DFT results

When ordered Sn$_{2.5}$Ge$_{0.5}$Si$_{2}$C in Cm, No. 8 (biaxial ε$_{∥}$ = +2%, (001) plane) is calculated with r2SCAN, the average volume per atom is 22.5 A^3/atom.